Computed values

crystal  system  functional  remark  result
hydrogen atom adsorbed on the Ni/Si termination of NiSi(111)  axes b < a < c, the most weakly bound atom of an adsorbed layer of 10.4 H atoms/nm² (8 per cell), with the others left on the surface, most stable site  rev-vdW-DF2  metastable, as a structure with two adatoms bonded lies lower  H height above the topmost atoms of the clean surface 1.30 angstrom; closest hydrogen–silicon contact distance 1.51 angstrom; distance from H to its nearest H neighbor in the adlayer 2.36 angstrom; H Bader charge -0.56 e
H in place of one Ti atom 4.7 Å below the Si-terminated C54-TiSi2(111) surface  axes a < b < c, H sits at the side of the vacancy, whose formation is included  rev-vdW-DF2  the clean surface is partly reconstructed  H height above the topmost atoms of the clean surface -5.65 angstrom; displacement Δr of H from its nominal lattice site 1.63 angstrom; closest hydrogen–silicon contact distance 1.75 angstrom; closest hydrogen–titanium contact distance 1.86 angstrom; H Bader charge -0.51 e; largest atomic displacement in the host lattice 0.16 angstrom
subsurface interstitial H under the Rh(111) surface  the most weakly bound atom of an adsorbed layer of 14.2 H atoms/nm² (8 per cell), with the others left on the surface, most stable site 2.15 to 4.3 Å deep  rev-vdW-DF2  -  H height above the topmost atoms of the clean surface -3.27 angstrom; closest hydrogen–rhodium contact distance 1.91 angstrom; distance from H to its nearest H neighbor in the adlayer 4.58 angstrom; H Bader charge -0.06 e
the transition state for diffusion of H into the Cu(111) surface  the most weakly bound atom of an adsorbed layer of 15.8 H atoms/nm² (8 per cell), with the others left on the surface, between its most stable site up to 2.15 Å deep and that 2.15 to 4.3 Å deep  rev-vdW-DF2  the saddle leads to a state with another adatom moved  H height above the topmost atoms of the clean surface -1.22 angstrom; closest hydrogen–copper contact distance 1.62 angstrom; distance from H to its nearest H neighbor in the adlayer 2.49 angstrom; H Bader charge -0.21 e
interstitially dissolved hydrogen just under the stepped (211) face of iridium  hydrogen overlayer of 9.6 atoms/nm² (7 per cell), most loosely bound atom at its most stable interstitial site 2.15–4.3 Å deep, others left adsorbed  rev-vdW-DF2  -  H height above the topmost atoms of the clean surface -3.70 angstrom; closest hydrogen–iridium contact distance 1.86 angstrom; distance from H to its nearest H neighbor in the adlayer 5.06 angstrom; H Bader charge 0.00 e
interstitially dissolved hydrogen just under the stepped (10-15) face of ruthenium  H: 1.0 at./nm², strongest-binding site 2.15–4.3 Å deep  rev-vdW-DF2  -  H height above the topmost atoms of the clean surface -5.14 angstrom; closest hydrogen–ruthenium contact distance 1.93 angstrom; H Bader charge -0.17 e
one H atom filling a single Si vacancy in the uppermost plane of the Co/Si-terminated CoSi (100) facet  H sits at the side of the vacancy, whose formation is included  rev-vdW-DF2  run without spin, though it may be magnetic  H height above the topmost atoms of the clean surface 0.21 angstrom; displacement Δr of H from its nominal lattice site 1.23 angstrom; closest hydrogen–cobalt contact distance 1.60 angstrom; H Bader charge -0.24 e; largest atomic displacement in the host lattice 0.14 angstrom